At the r2SCAN+rVV10 level, ferroelectric orthorhombic (Pca2_1) ZrO2(111) sandwiched between short-circuited Rh(111) electrodes (6 cation planes thick, fcc Rh strained to fit the film, abrupt single-domain model, polarization counted from cubic fluorite, at the interface that the polarization points toward) (remark: not checked against measurements) shows a distance between the film's outermost cation plane and the first electrode plane of 2.74 angstrom, a buckling of the first electrode layer of 0.17 angstrom, a net charge of the nearer electrode half by Bader partitioning, normalised to interface area of -1.13 e/nm², a ⟨q_Bader⟩ of the film's outermost O atoms of -1.25 e and a z(outermost O) − z(outermost cations) in the film (z pointing outward) of 0.78 angstrom.
According to r2SCAN+rVV10, a ferroelectric o-phase (Pca21) Hf0.5Zr0.5O2 (111) layer between two grounded Ru (0001) contacts (6 cation planes thick, ordered alloy, hcp Ru strained to fit the film, abrupt single-domain model, polarization counted from cubic fluorite, with Y in place of all the outermost cations and 1/2 O removed for each outermost cation at its top interface, polarized away from the top interface, at the interface that the polarization points toward) (remark: not checked against measurements) has a distance between the film's outermost cation plane and the first electrode plane of 2.83 angstrom, a buckling of the first electrode layer of 0.16 angstrom, a net charge of the nearer electrode half by Bader partitioning, normalised to interface area of -0.59 e/nm², a ⟨q_Bader⟩ of the film's outermost O atoms of -1.27 e and a z(outermost O) − z(outermost cations) in the film (z pointing outward) of 0.82 angstrom.